Relaxed structures from a DFT study of SiH2I2 adsorbed on Sc/Si-terminated ScSi(010) (axes c < a < b)

They can include metastable forms and reference structures, such as a clean host or a free molecule. Learned potentials proposed many of the starting structures, and made any amorphous part.

A slab (H2I2Sc32Si33), relaxed in rev-vdW-DF2 with the first 32 atoms held:
69
Lattice="10.8048 0 0 -0.896 10.7675 0 0 0 25" pbc="T T F"
Sc 0.619 0.673 6
Sc 6.022 0.673 6
Sc 3.096 3.365 6
Sc 8.499 3.365 6
Sc 0.171 6.057 6
Sc 5.574 6.057 6
Sc 2.648 8.749 6
Sc 8.051 8.749 6
Si 3.321 0.673 6.562
Si 8.723 0.673 6.562
Si 0.395 3.365 6.562
Si 5.798 3.365 6.562
Si 2.873 6.057 6.562
Si 8.275 6.057 6.562
Si -0.053 8.749 6.562
Si 5.35 8.749 6.562
Si 4.559 2.019 8.182
Si 9.961 2.019 8.182
Si 1.634 4.711 8.182
Si 7.036 4.711 8.182
Si 4.111 7.403 8.182
Si 9.514 7.403 8.182
Si 1.186 10.095 8.182
Si 6.588 10.095 8.182
Sc 1.858 2.019 8.744
Sc 7.26 2.019 8.744
Sc 4.335 4.711 8.744
Sc 9.738 4.711 8.744
Sc 1.41 7.403 8.744
Sc 6.812 7.403 8.744
Sc 3.887 10.095 8.744
Sc 9.289 10.095 8.744
Sc 4.559 2.017 10.935
Sc 9.961 2.021 10.935
Sc 1.623 4.713 10.939
Sc 7.039 4.712 10.943
Sc 4.11 7.412 10.94
Sc 9.515 7.394 10.94
Sc 1.197 10.092 10.939
Sc 6.586 10.094 10.943
Si 1.858 2.019 11.5
Si 7.26 2.019 11.502
Si 4.331 4.713 11.478
Si 9.73 4.713 11.515
Si 1.41 7.403 11.519
Si 6.812 7.403 11.509
Si 3.895 10.092 11.515
Si 9.294 10.092 11.478
Si 6.002 0.698 13.111
Si 8.518 3.34 13.111
Si 5.537 6.072 13.063
Si 8.088 8.734 13.063
Si 0.615 0.662 13.152
Si 3.101 3.375 13.152
Si 0.142 6.049 13.184
Si 2.678 8.756 13.184
Sc 3.319 0.687 13.588
Sc 0.396 3.351 13.588
Sc 2.87 6.058 13.594
Sc -0.05 8.748 13.594
Sc 8.703 0.625 13.672
Sc 5.817 3.413 13.673
Sc 8.181 6.035 13.79
Sc 5.443 8.771 13.79
H 7.948 7.3 15.561
H 5.674 7.505 15.563
I 6.785 4.476 16.252
I 6.839 10.329 16.252
Si 6.812 7.403 16.662

A slab (H2I2Sc32Si33), relaxed in rev-vdW-DF2 with the first 32 atoms held:
69
Lattice="10.8048 0 0 -0.896 10.7675 0 0 0 25" pbc="T T F"
Sc 0.619 0.673 6
Sc 6.022 0.673 6
Sc 3.096 3.365 6
Sc 8.499 3.365 6
Sc 0.171 6.057 6
Sc 5.574 6.057 6
Sc 2.648 8.749 6
Sc 8.051 8.749 6
Si 3.321 0.673 6.562
Si 8.723 0.673 6.562
Si 0.395 3.365 6.562
Si 5.798 3.365 6.562
Si 2.873 6.057 6.562
Si 8.275 6.057 6.562
Si -0.053 8.749 6.562
Si 5.35 8.749 6.562
Si 4.559 2.019 8.182
Si 9.961 2.019 8.182
Si 1.634 4.711 8.182
Si 7.036 4.711 8.182
Si 4.111 7.403 8.182
Si 9.514 7.403 8.182
Si 1.186 10.095 8.182
Si 6.588 10.095 8.182
Sc 1.858 2.019 8.744
Sc 7.26 2.019 8.744
Sc 4.335 4.711 8.744
Sc 9.738 4.711 8.744
Sc 1.41 7.403 8.744
Sc 6.812 7.403 8.744
Sc 3.887 10.095 8.744
Sc 9.289 10.095 8.744
Sc 4.556 2.016 10.947
Sc 9.959 2.019 10.927
Sc 1.633 4.713 10.927
Sc 7.035 4.71 10.943
Sc 4.112 7.4 10.927
Sc 9.515 7.404 10.942
Sc 1.189 10.098 10.947
Sc 6.591 10.094 10.927
Si 1.857 2.02 11.501
Si 7.256 2.017 11.507
Si 4.334 4.706 11.507
Si 9.736 4.712 11.498
Si 1.411 7.408 11.507
Si 6.813 7.402 11.498
Si 3.888 10.094 11.501
Si 9.294 10.096 11.507
Si 0.614 0.685 13.117
Si 6.028 0.661 13.117
Si 3.084 3.37 13.117
Si 8.498 3.365 13.15
Si 0.171 6.058 13.15
Si 5.574 6.056 13.15
Si 2.661 8.744 13.117
Si 8.052 8.748 13.15
Sc 8.723 0.673 13.595
Sc 0.395 3.365 13.584
Sc 2.873 6.057 13.595
Sc 8.275 6.057 13.601
Sc 5.35 8.748 13.584
Sc 5.778 3.343 13.712
Sc -0.033 8.77 13.711
Sc 3.321 0.674 13.779
H 2.505 1.413 15.616
H 3.229 10.689 15.616
I 5.331 2.856 16.471
I 0.411 9.252 16.473
Si 3.314 0.665 16.76

A slab (H2I2Sc32Si33), relaxed in rev-vdW-DF2 with the first 32 atoms held:
69
Lattice="10.8048 0 0 -0.896 10.7675 0 0 0 25" pbc="T T F"
Sc 0.619 0.673 6
Sc 6.022 0.673 6
Sc 3.096 3.365 6
Sc 8.499 3.365 6
Sc 0.171 6.057 6
Sc 5.574 6.057 6
Sc 2.648 8.749 6
Sc 8.051 8.749 6
Si 3.321 0.673 6.562
Si 8.723 0.673 6.562
Si 0.395 3.365 6.562
Si 5.798 3.365 6.562
Si 2.873 6.057 6.562
Si 8.275 6.057 6.562
Si -0.053 8.749 6.562
Si 5.35 8.749 6.562
Si 4.559 2.019 8.182
Si 9.961 2.019 8.182
Si 1.634 4.711 8.182
Si 7.036 4.711 8.182
Si 4.111 7.403 8.182
Si 9.514 7.403 8.182
Si 1.186 10.095 8.182
Si 6.588 10.095 8.182
Sc 1.858 2.019 8.744
Sc 7.26 2.019 8.744
Sc 4.335 4.711 8.744
Sc 9.738 4.711 8.744
Sc 1.41 7.403 8.744
Sc 6.812 7.403 8.744
Sc 3.887 10.095 8.744
Sc 9.289 10.095 8.744
Sc 4.553 2.011 10.921
Sc 9.94 2.016 10.95
Sc 1.619 4.709 10.932
Sc 7.036 4.714 10.925
Sc 4.117 7.415 10.934
Sc 9.54 7.395 10.941
Sc 1.192 10.074 10.943
Sc 6.585 10.112 10.958
Si 1.844 2.007 11.475
Si 7.243 2.036 11.523
Si 4.323 4.707 11.48
Si 9.729 4.707 11.527
Si 1.436 7.388 11.537
Si 6.832 7.423 11.474
Si 3.892 10.088 11.524
Si 9.293 10.094 11.489
Si 5.574 6.083 12.99
Si 5.983 0.719 13.116
Si 3.066 3.342 13.088
Si 8.091 8.733 13.09
Si 0.605 0.663 13.151
Si 8.473 3.366 13.172
Si 0.194 6.043 13.186
Si 2.689 8.732 13.196
Sc 3.305 0.678 13.584
Sc 0.39 3.346 13.591
Sc -0.042 8.742 13.598
Sc 8.681 0.636 13.71
Sc 5.741 3.447 13.697
Sc 2.954 6.005 13.703
Sc 8.228 6.08 13.667
Sc 5.459 8.777 13.802
H 5.32 7.661 15.551
Si 6.531 6.689 15.782
I 4.564 4.777 16.233
I 6.816 10.398 16.213
H 6.622 6.977 17.272
